{"formula": "rubidium plutonium zirconium telluride (Rb2Pu2ZrTe6)", "sg": "C2/m", "xc": "r2SCAN+rVV10", "mean Rb Bader volume [Å^3]": 30.5, "mean Pu Bader volume [Å^3]": 23.3, "mean Zr Bader volume [Å^3]": 15.4, "mean Te Bader volume [Å^3]": 48.7}
{"formula": "Mg6Pt2Au intermetallic", "sg": "P-3m1", "xc": "r2SCAN meta-GGA", "mean Mg Bader volume [Å^3]": 6.5, "mean Pt Bader volume [Å^3]": 44.4, "mean Au Bader volume [Å^3]": 34.6}
{"formula": "HfTe4Cl6", "sg": "P-1", "xc": "r2SCAN+rVV10", "mean Hf Bader volume [Å^3]": 11.4, "mean Te Bader volume [Å^3]": 35.0, "mean Cl Bader volume [Å^3]": 30.5}
{"formula": "Cd2PtO4", "sg": "Pbam", "xc": "r2SCAN meta-GGA", "mean Cd Bader volume [Å^3]": 14.2, "mean Pt Bader volume [Å^3]": 12.8, "mean O Bader volume [Å^3]": 11.1}
{"formula": "strontium chromium rhodium phosphide (SrCrRhP2)", "sg": "I-4m2", "xc": "r2SCAN meta-GGA", "mean Sr Bader volume [Å^3]": 18.6, "mean Cr Bader volume [Å^3]": 11.2, "mean Rh Bader volume [Å^3]": 18.3, "mean P Bader volume [Å^3]": 22.2}
{"formula": "tantalum niobium carbide (TaNb2C2)", "sg": "Immm", "xc": "r2SCAN meta-GGA", "mean Ta Bader volume [Å^3]": 15.3, "mean Nb Bader volume [Å^3]": 13.6, "mean C Bader volume [Å^3]": 11.4}
{"formula": "titanium tin oxide (Ti6Sn2O)", "sg": "I4/mmm", "xc": "r2SCAN meta-GGA", "mean Ti Bader volume [Å^3]": 13.1, "mean Sn Bader volume [Å^3]": 28.4, "mean O Bader volume [Å^3]": 10.5}
{"formula": "Ta2MnCo", "sg": "Fm-3m", "xc": "r2SCAN meta-GGA", "mean Ta Bader volume [Å^3]": 14.6, "mean Mn Bader volume [Å^3]": 14.3, "mean Co Bader volume [Å^3]": 13.6}
{"formula": "lithium uranium zirconium nitride (Li6U2ZrN6)", "sg": "P-31m", "xc": "r2SCAN meta-GGA", "mean Li Bader volume [Å^3]": 3.1, "mean U Bader volume [Å^3]": 17.1, "mean Zr Bader volume [Å^3]": 11.6, "mean N Bader volume [Å^3]": 17.2}
{"formula": "Li2Mg2(SO4)3", "sg": "Pbcn", "xc": "r2SCAN meta-GGA", "mean Li Bader volume [Å^3]": 3.2, "mean Mg Bader volume [Å^3]": 4.7, "mean S Bader volume [Å^3]": 3.4, "mean O Bader volume [Å^3]": 16.4}
{"formula": "strontium copper silver antimonide (SrCu2AgSb2)", "sg": "P-3m1", "xc": "r2SCAN meta-GGA", "mean Sr Bader volume [Å^3]": 20.4, "mean Cu Bader volume [Å^3]": 14.9, "mean Ag Bader volume [Å^3]": 17.8, "mean Sb Bader volume [Å^3]": 32.5}
{"formula": "Zr8Rh3Cu", "sg": "P4/mmm", "xc": "r2SCAN meta-GGA", "mean Zr Bader volume [Å^3]": 17.3, "mean Rh Bader volume [Å^3]": 23.1, "mean Cu Bader volume [Å^3]": 20.1}
{"formula": "WNi4Pd", "sg": "F-43m", "xc": "r2SCAN meta-GGA", "mean W Bader volume [Å^3]": 14.3, "mean Ni Bader volume [Å^3]": 10.3, "mean Pd Bader volume [Å^3]": 15.0}
{"formula": "FeTaSe2", "sg": "P21/c", "xc": "r2SCAN+rVV10", "mean Fe Bader volume [Å^3]": 11.6, "mean Ta Bader volume [Å^3]": 14.2, "mean Se Bader volume [Å^3]": 27.2}
{"formula": "C14H12N4PbS2", "sg": "Pc", "xc": "r2SCAN+rVV10", "mean Pb Bader volume [Å^3]": 25.3, "mean C Bader volume [Å^3]": 10.5, "mean N Bader volume [Å^3]": 17.1, "mean H Bader volume [Å^3]": 6.6, "mean S Bader volume [Å^3]": 31.1}
{"formula": "magnesium titanium aluminum nitride (MgTi4AlN2)", "sg": "P-6m2", "xc": "r2SCAN meta-GGA", "mean Mg Bader volume [Å^3]": 8.0, "mean Ti Bader volume [Å^3]": 14.3, "mean Al Bader volume [Å^3]": 21.1, "mean N Bader volume [Å^3]": 11.5}